Computed values

Formula & Space group & Method & Remark & Result \\
\hline
Ni2Pd9S & P4/mmm & MACE-MPA-0 (machine-learned potential) & without LO-TO splitting & highest-frequency Γ mode without LO–TO splitting 209 1/cm \\
lacunar spinel GaNb4S8 & - & DFT-HSE06 & - & DOS near EF (about ±0.4 eV) 0.437 states/eV per atom \\